DFT results

According to r²SCAN, KV$_3$O$_7$ (Pmmn) has a ρ$_{calc}$ of 3.16 g/cc and an E$_{compound}$ − E$_{competing}$ phases of 32 meV per atom.
At the r²SCAN, with independent particles level, CaPtIn (Pnma) shows a film extinction coefficient at 365 nm of 2.43 and a film refractive index at 365 nm of 1.73.